Calculated properties

a-InGaZnO₄ at a low density of 4.75 g/cm³, O atom (bonded to 1 In, 1 Ga and 1 Zn; 3.59 Å from the defect) at an O vacancy (charge +2; the missing O was bonded to 2 In and 1 Zn; nearest metals Zn at 2.4 Å, Zn at 2.8 Å, In at 2.9 Å, Ga at 3.9 Å and Zn at 4.0 Å)
functional: HSE06 on r2SCAN geometries
remark: such values missed their lab check; a learned potential made the glass; includes a lasting rearrangement of the glass
¹⁷O QCC (C_Q): 6.35 MHz